(0001) face of β-Si3N4 bearing 6.0 NH2 and 6.0 NH per 100 Å², reaction N-SiH2(NEt2)* + N → N-SiH(NEt2)* + NH (hydrogen abstraction by a radical; following N-H* + SiH2(NEt2)2 → N-SiH2(NEt2)* + HNEt2; the grafted Si is bonded to one NH of the surface), 1.50 nm² cell; r²SCAN+rVV10 (remark: not checked against measurements); reaction energy (from the separated reactants to the separated products): 0.31 eV; reaction energy (from the separated reactants to the adsorbed products, before desorption): -0.06 eV; desorption energy of the gaseous product: 0.36 eV
AlMe2Cl adsorbed on α-cristobalite SiO2(101) with 4.9 Si-CH3 per nm², coverage 0.61 per nm², intact; ωB97M-V//r²SCAN+rVV10 (remark: not checked against measurements; counts from the monomer, though the vapour can be largely dimers); adsorption energy (negative if bound): -0.53 eV
BHOC(CH3)(CHC(CH3)(O))* → BOC(CH3)(CHC(CH3)(O))* + H* on Rh(211); RPBE//rev-vdW-DF2 (remark: not checked against measurements; a bond is so stretched that an adsorbate may be little more than its pieces); reaction energy (each species adsorbed separately): -0.67 eV
first transition state in the aqueous cleavage of the Ge-N bond of Ge(OH)3-NHGeH3 (a cluster model of germanium oxynitride) by H3PO4, 3 further explicit waters, etchant at 1 mol/L, associative path; at this point: Ge-O forms; ωB97M-V/SMD//B3LYP-D4; Ge-N Wiberg bond order (bond to the leaving group): 0.63; intrinsic atomic orbital charge on the central Ge: 1.73 e; intrinsic atomic orbital charge on the leaving N: -0.85 e; Ge-O Wiberg bond order (forming bond): 0.06
antipolar orthorhombic (Pbca) ZrO2 with La on 12.5% of the cation sites, Si on 6.25% of the cation sites and compensating vacancies on 3.12% of the O sites, stress-free, one quasi-random Zr26La4Si2O62 cell; r²SCAN+rVV10; volume per cation site: 34.90 Å³
bare Ru(0001), full inhibitor layer of aniline (bound by aniline → C6H6N* + ½ H2), 1.57 nm² cell, 1.9 molecules per nm²; rev-vdW-DF2//r²SCAN+rVV10 (remark: r2SCAN+rVV10 missed its lab check on layers' densities and losses); mean reaction energy per molecule: -2.30 eV; reaction energy of putting back the most weakly held molecule: -2.03 eV
tetragonal HfSiO4 (I41/amd), oxygen–hafnium divacancy (VO–VHf), charge -3, spin 1/2, about Cs symmetry; DD-PBE0 on HSE06 geometries; net spin on all the Hf atoms: 0.06 electrons; net spin on all the O atoms: 0.31 electrons; net spin on all the Si atoms: 0.63 electrons
fluorine substituting for oxygen in amorphous gallium zinc oxide with Ga:Zn = 1:2, at an O site originally bonded to Ga at 1.89 Å, Zn at 1.96 Å, Zn at 2.01 Å, Zn at 2.02 Å, Fermi level at the conduction band minimum, against ½F2 and ½O2; HISS (remark: a learned potential made the glass; not checked against measurements; one site in one model; the ion has left its site, so it's more like an interstitial near a neutral vacancy); formation energy (charge -1): 0.16 eV
gas-phase dissociation TeCl(OEt) → Te(OEt) + Cl; CCSD(T)//ωB97X-D3(BJ) (remark: not checked against measurements); bond dissociation energy at 0 K: 2.74 eV
Si, substitutional Zn atom next to a substitutional In atom (ZnSi–InSi), charge 0, spin 1/2, about Cs symmetry, nucleus: Zn with 3 Si at 2.32 to 2.38 Å and 1 In at 2.89 Å, part of the defect, 2.38 Å from the atom with the most spin; PBEsol on HSE06 geometries (remark: the cell is far too small for this state); quadrupole coupling eQVzz/h of ⁶⁷Zn: 56.4 MHz; net spin on the atom (in its Voronoi cell): 0.056 electrons
gas-phase reaction Ge(OH)4 → Ge(OH)3 + OH; a collision-limit estimate on CCSD(T)//PBE0-D3(BJ) (remark: not checked against measurements); log10 of an upper bound on the high-pressure rate constant in s⁻¹ (200 °C): -30.8; log10 of an upper bound on the high-pressure rate constant in s⁻¹ (300 °C): -22.2; log10 of an upper bound on the high-pressure rate constant in s⁻¹ (400 °C): -16.2
hexagonal NbSi2 (P6222), Nb-site Pt (PtNb); RPBE + defect scattering theory (remark: not checked against measurements); residual resistivity in the dilute limit (averaged over directions): 80.5 μΩ cm per at.%